compound; space group; case; functional; remark; result
polar orthorhombic hafnium(IV) oxide; Pca21; Ti dopant on a Hf site, total spin moment of 1 μB in the +1 charge state and 0 μB in the 0 charge state; DD-r²SCAN; "the same atoms are lower as another defect; such values missed their lab check"; "effective vibrational energy ħΩ of the charge +1 state along the +1/0 configuration coordinate 28 meV; lattice relaxation energy in charge state 0, starting from the relaxed structure of charge state +1 1.40 eV; HR factor, q = 0, starting at the q = +1 geometry 40; effective vibrational energy ħΩ of the charge 0 state along the +1/0 configuration coordinate 30 meV; emission linewidth at 0 K for electron capture by the +1 charge state 0.55 eV"
InGaZnO4; P2/m; Li on Zn's site next to a vacancy of In, with its cations ordered, on the In site with 6 O neighbours at a mean 2.19 Å, net spin 1 μB at charge -1 and 2 μB at charge -2, in a metastable form at charge -1; r2SCAN; "may be a broken-symmetry spin state; one charge is never the lowest (negative U); such values missed their lab check"; "effective vibrational energy ħΩ of the charge -1 state along the -1/-2 configuration coordinate 24 meV; lattice relaxation energy in charge state -2, starting from the relaxed structure of charge state -1 0.32 eV; HR factor, q = -2, starting at the q = -1 geometry 5.7; effective vibrational energy ħΩ of the charge -2 state along the -1/-2 configuration coordinate 28 meV; emission linewidth at 0 K for electron capture by the -1 charge state 0.33 eV"